Simulation summary

InGaZnO4 (R3m) (-3% uniaxial strain along [0001]) was studied in DFT-PBEsol, where its average Poisson strain equals 1.053 %.